First-principles data

ordered Cu2HgSi0.5Ge0.5S4 (Pm); AM05 (remark: doubtful: it includes the strain energy of another functional's geometry); energy of formation: -0.31 eV/atom
CdC2N2Se2 (C2/c); DFT (LDA); volume: 17.7 Å³/atom
TiNi4 (I4/m); r2SCAN+rVV10; volume: 11.2 Å³/atom
ordered Y2As0.5Sb0.5Bi (P2/m); DFT-r2SCAN (remark: without LO-TO splitting); top optical phonon: 189 cm-1
Y2C electride (R-3m), -0.8% biaxial strain in the (0001) plane; HSE12s; density of states within about 0.2 eV of the Fermi level: 0.634 states/eV per atom; mean Fermi velocity: 2.423 10⁵ m/s; energy relative to the unstrained cell: 1.924 meV/atom; mean in-plane stress, positive in tension: -1.664 GPa
Cu2CdGeSe3Te (Cm), +1% uniaxial strain along [010]; DFT-PBEsol (remark: without LO-TO splitting); top optical phonon: 250 cm-1
Ba2ZnO2ClBr (I4mm); SevenNet-l3i5+D3(BJ) (machine-learned potential); energy of formation: -2.32 eV/atom
delafossite PdCoO2 (R-3m), at 7.5 GPa; DFT-r2SCAN; volume: 9.9 Å³/atom
Ni5CuAl4 (P4/mmm); PET-OMat-S (machine-learned potential) (remark: without LO-TO splitting); top optical phonon: 353 cm-1
ScPt2Zn (P4/mmm); DFT-HSE06; calculated band gap: 0.00 eV
Mg2Rh3In (Cmmm), -0.75% uniaxial strain along [100]; DFT-PBEsol; lowest optical phonon at the zone centre (negative if imaginary): 82.10 cm⁻¹
ordered Ag2ZnSiSe3.5S0.5 (P1); DFT-r2SCAN; transverse speed of sound in a polycrystal: 1.841 km/s; elastic Debye temperature: 214.7 K